DFT results

- freestanding HfO2 membrane with (110) faces and 8 cation layers, derived from the tetragonal P42/nmc polymorph, indices for (a, b, c) = (3.6, 3.6, 5.2) Å, 2 H2O(ads) per 26 Å² on each side: PBEsol on r2SCAN+rVV10 geometries (remark: the same calculation in r2SCAN+rVV10 missed its lab check; the bare film is only metastable; it may have no barrier to the lower form; only metastable) ΔE_ads per H2O vs. the bare slab (exothermic if negative) -1.721 eV
- freestanding Hf0.5Zr0.5O2 membrane with (101) faces and 8 cation layers, derived from the polar oIII polymorph (Pca2_1), polar c axis, alternating Hf/Zr planes, (1×2) surface cell, 1 O²⁻ added to the positive face and as many removed from the negative face per 74 Å²: one-shot HSE06 on r2SCAN+rVV10 orbitals and geometries (remark: not checked against measurements; the bare film is only metastable) energy change relative to the bare film per pair of surface charges added (negative = favorable) -1.086 eV, IP − IP_bare (each from the bulk valence band edge and averaged over both faces) 0.08 eV
- 6-cation-layer free-standing (0001) slab of hexagonal wurtzite ZnO (P63mc), (2×2) surface cell, NH2⁻ on the positive face and H⁺ on the negative face, 3 of each added per 36 Å²: LDA on r2SCAN+rVV10 geometries (remark: not checked against measurements; the relaxation didn't fully converge; unsure, as the film's gap is nearly or fully closed in r2SCAN+rVV10; includes the effect of the field from its faces' net charge; the bare film is only metastable) ΔE_rxn per pair of charges added to the faces (clean-slab reference, NH3 consumed, exothermic if negative) -1.125 eV
- freestanding ZrO2 membrane with (100) faces and 6 cation layers, derived from the polar oIII polymorph (Pca2_1), polar axis ∥ c, 2 O_ads (peroxide)/26 Å² on each face: one-shot HSE06 on r2SCAN+rVV10 orbitals and geometries (remark: not checked against measurements; the bare film is only metastable) energy change on O2 uptake by the bare film to form peroxide, per oxygen atom added (negative if favored) 0.521 eV, IP − IP_bare (each from the bulk valence band edge and averaged over both faces) 1.22 eV